HSE06 ΔSCF on r²SCAN geometries predicts that a Zn dopant on a B site in c-boron nitride (charge -1, atom: N with 3 B at 1.50 Å and 1 Zn at 1.82 Å, 1.8 Å from the defect) (remark: such values missed their lab check) has an E_B(N 1s) − E_B(N 1s, perfect crystal) of -1.79 eV.
RPBE + defect scattering theory gives a zinc substitutional (Zn(Al)) in cubic Al (Fm-3m) a Δρ_0/c in the dilute limit of 0.204 μΩ cm per at.%.
DD-r²SCAN gives interstitial carbon (C(i)) in AlN (N↑ − N↓ equivalent to 2 μB at q = 0 and 1 μB at q = -1, higher-lying local minimum at q = 0) (remark: the spin is unsure) a ΔQ (0/-1) of 1.88 amu^½ Å and a maximum ionic displacement between the 0 and -1 charge states of 0.28 Å.
RPBE predicts that a single Ru adatom at a B step (with a triangular microfacet) of Rh(111) (remark: the same calculation in r2SCAN+rVV10 missed its lab check on metal adatoms; the adatom is metastable, as it's lower once it enters or rearranges the surface; functionals disagree on its spin) has an adatom binding energy at the foot of the step, relative to the free atom (negative if bound) of -4.801 eV.
rev-vdW-DF2 gives Ru(C2H5)Cl3* on Ru(0001) (remark: this method missed its lab check) a formation energy relative to Ru(s), CH4(g), HCl(g) and H2(g) of -2.06 eV.
scalar-relativistic PBE0 predicts that an isolated pair of neutral Na and Cr atoms (lowest electronic state found, classical scattering by the repulsive part of the potential, by centre-of-mass energy) (remark: not checked against measurements) has a σ_m at 100 eV of 2.85 Å², a σ_m at 300 eV of 1.51 Å², a σ_m at 1000 eV of 0.692 Å² and a σ_m at 3000 eV of 0.312 Å².
RPBE//r²SCAN+rVV10 gives the etch step (*O)SiF3 + CH3F(g) → *OCH3 + SiF4(g) (CH3F breaking the last Si-O back bond; once the site has reacted with 1 HF) on a-SiO2 with a surface fluorine concentration of 4.1 at./nm² (Si site, reactant r(Si-F) = 1.56, 1.57, 1.57 Å and r(Si-O) = 1.61 Å, rupture of the 1.61 Å bond, A_cell = 1.45 nm²) (remark: not checked against measurements; one patch of a glass that a learned potential made; one site of one small amorphous model; the surface is metastable, as it has a lower form) an adsorption energy E_ads before reaction (negative = exothermic) of 0.21 eV, an energy of reaction for infinitely separated reactants and products of -0.26 eV, an E(separated products) − E(separated reactants) at the best site found of -0.37 eV and a ΔE_rxn from isolated reactants to adsorbed products (before desorption) of -0.08 eV.
vdW-DF2 gives RuO4 adsorbed on TiN(111) terminated by a NH monolayer that continues the N sublattice (not dissociated, surface concentration 1.08E14 cm-2) (remark: not checked against measurements; an idealized termination; a bond of the surface opens) an E_ad (negative values indicate attraction to the surface) of -3.02 eV.